crystal; symmetry; case; method; remark; result; measured
tetragonal HfO2; -; +1.5% biaxial strain in the (001) plane; GGA-PBEsol; -; ε∞ (isotropic average) 5.149; unstrained HfO2 (phase not stated): electronic permittivity = 4 (from refractive index squared)
Au4NBr; No. 215; -; GGA-PBEsol; doubtful; "ε∞ (isotropic average) 9.200; n_avg (long-wavelength limit, mean over directions) 3.033"; -
InGaAlP3; P3m1; -; GGA-PBEsol; doubtful; "ε∞ (isotropic average) 10.07; n_avg (long-wavelength limit, mean over directions) 3.174"; -
PbTiO2Te; No. 99; -; GGA-PBEsol; doubtful; "ε∞ (isotropic average) 12.65; n_avg (long-wavelength limit, mean over directions) 3.557"; -
HfGeO4; No. 115; -; GGA-PBE; doubtful; ε∞ (isotropic average) 5.879; -
zinc-blende ZnSe; F-43m; -; GGA-PBEsol; doubtful; "ε∞ (isotropic average) 7.440; n_avg (long-wavelength limit, mean over directions) 2.728"; electronic permittivity = 6.1 (zincblende), refractive index = 2.66 (wavelength given as 500-600 nm)
NaInO2; No. 166; -; GGA-PBE; -; "ε∞ (isotropic average) 3.943; n_avg (long-wavelength limit, mean over directions) 1.986"; -
CsI; No. 225; +3% biaxial strain in the (111) plane; PBE+D3(BJ); -; "ε∞ (isotropic average) 2.821; n_avg (long-wavelength limit, mean over directions) 1.680; optical birefringence (extraordinary minus ordinary) -0.015"; "unstrained CsI (CsCl type, Pm-3m): electronic permittivity = 3.09; unstrained CsI (Pm-3m): refractive index = 1.7 (at 2500 nm)"